A neutral C vacancy defect (Vac_{C}) (next to 3 Ta and 2 Ti) in TiTa3C3Si (#8) (24-atom supercell) was studied in PBEsol, where its mean outward shift of the defect site's first shell of neighbours equals 0.024 Å and its largest shift of a host atom equals 0.121 Å. Within PBEsol, the Nb3CN2(10-10) surface (#189) (17.8 Å thick) is found to have a surface energy of 3.0 J/m2. Neutral antisite Ta on the Mo sublattice (Ta_{Mo}) in Ta-Mo compound Ta3Mo (#2) (32-atom host supercell, Ta-rich regime) was studied in r2SCAN+SOC (remark: doubtful: it includes the strain energy of another functional's geometry), where its formation energy equals 0.0 eV. PtPdTe3S (P3m1) was studied in rev-vdW-DF2, where its computed band gap equals 0.0 eV. A (110)-oriented surface of V-Pt compound VPt (#123) (9.4 Å thick) was studied in BEEF-vdW, where its work function equals 4.9 eV. A Pt substitutional on Pd (Pt_{Pd}) in YPd2Si2 (yttrium palladium silicide) (#139) (doped with 10% platinum) was studied in r2SCAN, where its lattice constant a equals 4.147 Å, its lattice constant c equals 9.885 Å, its mean distance from the doped site to its 4 nearest neighbours equals 2.442 Å and its change in volume per atom equals 0.215 %. Hg substituting for Al (11-fold site) in delta-Al3Ni2 (P-3m1) (1 in 18) was studied in r2SCAN, where its lattice constant a equals 4.012 Å, its lattice constant c equals 4.924 Å, its mean distance from the doped site to its 11 nearest neighbours equals 2.739 Å and its change in volume per atom equals 1.571 %. Within LDA, HgZn2CdSe3Te (#8) (remark: doubtful: it includes the strain energy of another functional's geometry) is found to have an energy of mixing from CdHg3Se3Te and CdZn3Se3Te in the R3m structure of 5.077 meV/atom. Within HSE06, a (100)-oriented surface of Co-Cu-Al compound CoCu4Al5 (#12) (15.0 Å thick) (remark: doubtful: it includes the strain energy of another functional's geometry) is found to have a surface energy of 1.6 J/m2. the Li-Nb-Os-Sn compound LiNbOsSn (#216) was studied in HISS, where its computed band gap equals 1.2 eV. the HfCu2S2Se(100) surface (#12) (9.2 Å thick) was studied in HSE06, where its ionization energy equals 5.4 eV. A (010)-oriented surface of Y-Ni-Ga compound YNiGa (#62) (4.2 Å thick) was studied in r2SCAN, where its density of states within about 0.2 eV of the Fermi level equals 0.822 states/eV per atom.